Calculated properties

RPBE predicts that a single Sb adatom at an A step (with a square microfacet) of Ir(111) (remark: the same calculation in r2SCAN+rVV10 missed its lab check on barriers) has an upper-terrace diffusion barrier (hopping) of 0.308 eV, a hopping activation energy along the base of the step of 0.679 eV, a downhill hopping barrier across the step, from the upper edge of 0.181 eV and a Schwoebel barrier for hopping over the step edge (descent saddle less terrace saddle) of -0.183 eV. HSE06 on r²SCAN+rVV10 geometries gives wurtzite AlN co-doped with Mg (8.33% of cation sites) and Hf (8.33% of cation sites) ((0001) film, +1% biaxial strain, Al40Mg4Hf4N48 SQS cell, homogeneous polarization switching via the h-BN-like structure) (remark: not checked against measurements) a polarisation switching barrier of 255.4 meV per formula unit. LAK on r²SCAN geometries predicts that an O atom (bonded to 2 In and 1 Ga; 3.72 Å from the defect) at an O vacancy (charge +2; the missing O was bonded to 4 In; nearest metals In at 2.2 Å, In at 2.4 Å, In at 2.6 Å, Ga at 2.7 Å and In at 2.8 Å) in amorphous phase of In-Ga-Zn-O with 2:3:1 cation stoichiometry (remark: such values missed their lab check; a learned potential made the glass) has a ¹⁷O quadrupolar coupling constant C_Q of 5.32 MHz. r²SCAN+rVV10 gives the band of the O-H stretch of OH bonded to Hf (one mode per cell) at the reacting site before the step O-HfCl2(OH)* + H2O → O-HfCl(OH)2* + HCl (earlier: HfCl4 binds at O-H and loses Cl as HCl, then H2O replaces the grafted group's Cl with OH, releasing HCl) on α-cristobalite SiO2(101) surface with 4.9 single silanol groups per nm² (A_cell = 1.6 nm²) (remark: such values missed their lab check in r2SCAN+rVV10) a harmonic vibrational frequency of 3805 1/cm, a ν_anh (Morse estimate) of 3621 1/cm and a harmonic wavenumber after deuteration (H → D) of 2769 1/cm. r²SCAN+rVV10 predicts that a free-standing (112) film of 8 cation layers cut from tetragonal (P42/nmc) HfO2 (indexed on a 3.6 × 3.6 × 5.2 Å cell, with 1 × (3 O replaced by 2 N) on each face per 36 Å² cell) (remark: not checked against measurements; the bare film is only metastable; it may have no barrier to the lower form; only metastable) has a reaction energy per 3 O replaced by 2 N in the bare film, consuming NH3 and releasing H2O (negative if favorable) of 4.335 eV and an ionization energy shift with respect to the bare film (referenced to the bulk band edge, average of both faces) of 0.06 eV. r²SCAN predicts that O substituting for N at the (10-11) twin boundary in WC-type TaN (substituting for N 3.4 Å from the boundary plane, one solute atom per 0.90 nm²) (remark: not checked against measurements) has an energy of the segregated solute minus that of the solute on a substitutional site in bulk TaN of -0.26 eV. RPBE//rev-vdW-DF2 predicts that MoCl5(ads) → MoCl4(ads) + Cl(ads) on Si-terminated tetragonal MoSi2(112), N(CH3)2-precovered at 3.2 nm⁻² (lateral cell area: 1.24 nm²) has a transition-state energy relative to the gas-phase reactant of 0.58 eV and a transition-state destabilization relative to the clean surface, both energies referenced to the gas (positive = less stable) of 2.63 eV. HSE06 on r²SCAN geometries predicts that a Ga atom (bonded to 4 O at 1.80 to 1.89 Å) (the 3rd highest in coupling of 3 such) in non-crystalline Ga-Zn oxide of metal composition Ga:Zn = 5:1 (no defects, quench #5) (remark: such values missed their lab check; a learned potential made the glass) has a C_Q (e²qQ/h) of ⁷¹Ga of -32.5 MHz.